Computed values

compound; system; method; remark; upper estimate of log10 of the uptake rate on Ru(0001) relative to Al₂O₃ at 250 °C; upper estimate of log10 of the uptake rate on Ru(0001) relative to Al₂O₃ at 350 °C
bare Ru(0001) versus amorphous Al2O3 with 7.2 OH per nm²; initial uptake of (benzene)(1,3-cyclohexadiene)ruthenium with no inhibitor, precursor at 10 Pa; transition-state theory on optB88-vdW//r2SCAN+rVV10 (no better than guessing on published processes); "r2SCAN+rVV10 missed its lab check on sticking probabilities; first steps on ideal surfaces, not a film's selectivity; one patch of a glass that a learned potential made; the limits are for a further step that takes 1 s or no time; the slab has a lower form; this approach missed its lab check on selectivity; uptake on Al2O3 may be too low; uptake on Ru(0001) may be too high"; 7.9; 9.7